compound  space group  functional  result
Hf-Ti-Ag compound HfTiAg₃  P4mm, #99  DFT (LDA)  theoretical band gap 0.0 eV
Al3BAs3Sb  Amm2  DFT-r2SCAN  theoretical lowest direct bandgap 1.043 eV
Fe-Co-Pd compound Fe₅Co₂Pd  R3m, #160  EAM (force field)  lowest Γ-point phonon frequency excluding acoustic modes (imaginary reported as negative) 116.5 cm^-1
Hf₂VS₂Se₄  P3̄m1, #164  rVV10  elastic stiffness constant C13 15.34 GPa; elastic stiffness constant C33 42.94 GPa; elastic stiffness constant C44 12.16 GPa; largest local spin magnetic moment μ_spin 1.260 μ_B; Voigt-Reuss-Hill Poisson ratio ν_VRH 0.255